DFT results

DFT-PBEsol predicts that Bi on the Sn site (site 2 of 3) in La₂Pd₃Sn₄Ti (C222, No. 21) (sublattice concentration 1/12) has a density of states within about 0.4 eV of the Fermi level of 0.577 states/eV per atom.
DFT-PBEsol gives ordered Cd₀.₂₅Zn₀.₇₅O (R3̄m, No. 166) a formation energy of -1.3 eV per atom.
SCAN+rVV10 gives P on the B site in B₂LaOs₂ (Fddd, No. 70) (sublattice concentration 1/12) a density of states within about 0.4 eV of the Fermi level of 0.344 states/eV per atom.
MACE-MPA-0 (machine-learned potential) gives Ca₃MgO₁₂Ti₄ (Pm, No. 6) a volume of 11 Å³ per atom.
DFT-HSE06 predicts that a (001) film of NbNi2 (about 11 Å thick (on the ordered crystal's own axes)) has a density of states within about 0.2 eV of the Fermi level of 0.434 states/eV per atom.
DFT-PBEsol predicts that P on the Sb site in Ga₄GeSb₂Te (I4̄2m, No. 121) (sublattice concentration 1/10) has a theoretical gap between filled and empty levels of 0.136 eV.
DFT-HSE06 gives P on the O site in a sheet of Cl₄MoOTl (sublattice concentration 1/4) a lattice constant a of 4.527 Å, a lattice constant b of 7.242 Å, a height between the outermost atoms of 3.266 Å, a mean distance from the doped site to its nearest neighbour of 2.059 Å and a change in area per atom of 4.455 %.
DFT-PBEsol gives a (100) slab of Au₂PdZn₆ (C2/m, No. 12) (12.5 Å thick film) a work function of 4.4 eV.
r2SCAN-L predicts that a neutral vacancy on the Au sublattice in AuRh₂Sc₅ (Fmmm, No. 69) (32 atoms per supercell, pure elements as reference) (remark: doubtful: it includes the strain energy of another functional's geometry) has a formation energy of 2.7 eV.
DFT-PBEsol gives the (11-20) surface of WTiSiC3 (P3m1) (7.9 Å film) a density of states within about 0.2 eV of the Fermi level of 0.336 states/eV per atom.
DFT-r2SCAN predicts that the (010) surface of YWN3 (C2/m) (3.6 Å film) has an electron affinity of 4.1 eV.
r2SCAN0 gives a neutral interstitial O atom in S₂TeZn₃ (R3m, No. 160) (supercell of 24 atoms) a theoretical widest gap near the Fermi level of 2.304 eV and a theoretical gap between filled and empty levels of 2.304 eV.
HSE12 predicts that the (11-20) surface of NiNbP2 (P63/mmc) (8.4 Å film) has a work function of 4.6 eV.
DD-r2SCANH gives As₂Cu₃Fr₃ (R3̄m, No. 166) a theoretical widest gap near the Fermi level of 2.249 eV and a theoretical gap between filled and empty levels of 2.249 eV.
DFT-r2SCAN gives S substituting for As (site 2 of 5) in Ga3Al3PAs5 (P1) (1 in 10) (remark: doubtful) a substitution energy of 0.3 eV.
DFT-r2SCAN predicts that Co₂FeSb₂Sc (Pmn2₁, No. 31) (remark: without LO-TO splitting) has a highest zone-center phonon frequency of 276 cm⁻¹.